Simulation summary

(101)-oriented tetragonal Nb$_{5}$SiAs$_{2}$ surface (space group I4/mcm, tetragonal), 11.4 Å thick film by HSE06 → electronic DOS in a window of about ±0.2 eV centered on the Fermi energy 0.408 states/eV per atom
(100)-oriented orthorhombic Ca-Au-Ga compound CaAuGa surface (space group Imm2, orthorhombic), 4.5 Å thick film by r2SCAN → electronic DOS in a window of about ±0.2 eV centered on the Fermi energy 0.527 states/eV per atom
Zr4TiIn5 (space group P4/mmm), (110) surface, 4.4 Å film by PBEsol → electronic DOS in a window of about ±0.2 eV centered on the Fermi energy 2.220 states/eV per atom
(001)-oriented triclinic Ta-Mo compound Ta$_{2}$Mo$_{9}$ surface (space group P-1, triclinic), 13.6 Å thick film by r2SCAN → electronic DOS in a window of about ±0.2 eV centered on the Fermi energy 0.703 states/eV per atom
TiMo3 (space group Immm), (010) surface, 4.4 Å film by r2SCAN → electronic DOS in a window of about ±0.2 eV centered on the Fermi energy 1.379 states/eV per atom
(11-20)-oriented rhombohedral ordered Y$_{2}$AgIn$_{0.5}$Ga$_{0.5}$ surface (space group R-3m, rhombohedral), 12.8 Å thick film by PBEsol → electronic DOS in a window of about ±0.2 eV centered on the Fermi energy 0.836 states/eV per atom
tetragonal Ti-Ru-Ga compound Ti$_{2}$Ru$_{3}$Ga (space group P4/mmm, tetragonal) by optPBE-vdW → electronic DOS in a window of about ±0.2 eV centered on the Fermi energy 0.391 states/eV per atom
tetragonal Au$_{5}$Cu$_{4}$Ge (gold copper germanide) (space group P4/mmm, tetragonal), (101) surface, 9.2 Å thick film by HSE06 (remark: doubtful) → electronic DOS in a window of about ±0.2 eV centered on the Fermi energy 0.273 states/eV per atom
tetragonal ordered YTe$_{0.5}$Se$_{0.5}$ (space group P4mm, tetragonal) by vdW-DF3-opt1 → electronic DOS in a window of about ±0.2 eV centered on the Fermi energy 0.484 states/eV per atom, Fermi velocity averaged over the Fermi surface 5.596 10⁵ m/s
(001)-oriented orthorhombic Sr-Ir-In-Ga compound SrIrIn$_{2}$Ga$_{2}$ surface (space group Pmma, orthorhombic), 7.3 Å thick film by HSE06 (remark: doubtful) → electronic DOS in a window of about ±0.2 eV centered on the Fermi energy 0.759 states/eV per atom
(100)-oriented tetragonal Y-Zn-Ga compound YZnGa$_{3}$ surface (space group I4mm, tetragonal), 12.5 Å thick film by HSE06 → electronic DOS in a window of about ±0.2 eV centered on the Fermi energy 0.214 states/eV per atom
(11-20)-oriented delta-Al$_{3}$Ni$_{2}$ surface, 8.0 Å thick film by r²SCAN+rVV10 (remark: doubtful) → electronic DOS in a window of about ±0.2 eV centered on the Fermi energy 0.435 states/eV per atom
(11-20)-oriented rhombohedral Ru-Pt compound RuPt surface (space group R-3m, rhombohedral), 4.1 Å thick film by PBEsol → electronic DOS in a window of about ±0.2 eV centered on the Fermi energy 1.828 states/eV per atom
(101)-oriented tetragonal Nb-Ir-Rh compound Nb$_{5}$IrRh$_{4}$ surface (space group P4/mmm, tetragonal), 11.2 Å thick film by r²SCAN+D3(BJ) → electronic DOS in a window of about ±0.2 eV centered on the Fermi energy 0.785 states/eV per atom
orthorhombic Sc$_{5}$Sb$_{4}$Se (space group Immm, orthorhombic) by r²SCAN+SOC → electronic DOS in a window of about ±0.2 eV centered on the Fermi energy 0.261 states/eV per atom
tetragonal YCoSb$_{2}$ (yttrium cobalt antimonide) (space group P4/nmm, tetragonal), (101) surface, 7.8 Å thick film by LDA → electronic DOS in a window of about ±0.2 eV centered on the Fermi energy 0.723 states/eV per atom, spin polarisation near the Fermi level -2.42 %, largest single-site spin moment (m$_{max}$) 0.580 Bohr magnetons
orthorhombic La-Rh-In compound LaRhIn$_{2}$ (space group Cmcm, orthorhombic) by HISS → electronic DOS in a window of about ±0.2 eV centered on the Fermi energy 0.321 states/eV per atom
(100)-oriented tetragonal In-Al compound In$_{8}$Al surface (space group I4/mmm, tetragonal), 5.1 Å thick film by PBEsol → electronic DOS in a window of about ±0.2 eV centered on the Fermi energy 0.614 states/eV per atom
tetragonal Ag-Zn-Sn compound Ag$_{2}$Zn$_{2}$Sn (space group P4/mbm, tetragonal) by HSE12s → electronic DOS in a window of about ±0.2 eV centered on the Fermi energy 0.307 states/eV per atom
(10-10)-oriented hexagonal Mg-Rh-Ni-In compound Mg$_{3}$Rh$_{2}$NiIn$_{3}$ surface (space group P-62m, hexagonal), 13.1 Å thick film by PBEsol (remark: doubtful) → electronic DOS in a window of about ±0.2 eV centered on the Fermi energy 0.485 states/eV per atom
monoclinic TiSbSe$_{4}$ (space group C2/m, monoclinic) by LDA → electronic DOS in a window of about ±0.2 eV centered on the Fermi energy 0.462 states/eV per atom, Hill-averaged shear modulus G$_{H}$ 20.83 GPa, Young's modulus (Voigt–Reuss–Hill average) 54.03 GPa, VRH Poisson's ratio 0.297
(100)-oriented tetragonal CaIr$_{2}$SiGe surface (space group I4mm, tetragonal), 8.2 Å thick film by r2SCAN → electronic DOS in a window of about ±0.2 eV centered on the Fermi energy 0.368 states/eV per atom
(010)-oriented monoclinic Ti-W compound Ti$_{4}$W surface (space group P2$_{1}$/m, monoclinic), 6.9 Å thick film by r²SCAN+SOC → electronic DOS in a window of about ±0.2 eV centered on the Fermi energy 1.457 states/eV per atom
tetragonal Rh-Pt compound RhPt$_{5}$ (space group P4/mmm, tetragonal) by r2SCAN → electronic DOS in a window of about ±0.2 eV centered on the Fermi energy 1.711 states/eV per atom
CaScPt2Al (space group I-4m2), (100) surface, 8.3 Å film by r2SCAN → electronic DOS in a window of about ±0.2 eV centered on the Fermi energy 0.575 states/eV per atom
(110)-oriented orthorhombic Mn-Fe-Ni compound Mn$_{5}$Fe$_{2}$Ni$_{3}$ surface (space group Cmmm, orthorhombic), 9.3 Å thick film by r2SCAN (remark: doubtful: this method may have relaxed the cell to another structure than the given one) → electronic DOS in a window of about ±0.2 eV centered on the Fermi energy 0.396 states/eV per atom, spin polarisation near the Fermi level -11.68 %, largest single-site spin moment (m$_{max}$) 4.056 Bohr magnetons
(100)-oriented orthorhombic Ca-Ru-Ga compound CaRuGa$_{2}$ surface (space group Pnma, orthorhombic), 11.0 Å thick film by HISS → electronic DOS in a window of about ±0.2 eV centered on the Fermi energy 0.278 states/eV per atom
trigonal ordered In$_{0.5}$Al$_{1.5}$NP (space group P3m1, trigonal) by SOGGA → electronic DOS in a window of about ±0.2 eV centered on the Fermi energy 0.104 states/eV per atom
Sc$_{2}$Ag$_{2}$C (scandium silver carbide), thin (11-20)-oriented layer, thickness ≈ 10 Å, indices referred to the ordered cell, Hf substituted for the outermost Sc by BEEF-vdW → electronic DOS in a window of about ±0.2 eV centered on the Fermi energy 0.569 states/eV per atom
(110)-oriented tetragonal Mn-Fe-Co-Pt compound MnFe$_{2}$CoPt$_{2}$ surface (space group P4mm, tetragonal), 5.6 Å thick film by PBEsol → electronic DOS in a window of about ±0.2 eV centered on the Fermi energy 1.270 states/eV per atom, spin polarisation near the Fermi level -26.10 %
Pt7Sn3 (space group C2/m), (110) surface, 7.6 Å film by PBEsol → electronic DOS in a window of about ±0.2 eV centered on the Fermi energy 0.488 states/eV per atom
(0001)-oriented hexagonal Mg-Ga compound MgGa$_{2}$ surface (space group P6$_{3}$/mmc, hexagonal), 10.2 Å thick film by HSE06 → electronic DOS in a window of about ±0.2 eV centered on the Fermi energy 0.281 states/eV per atom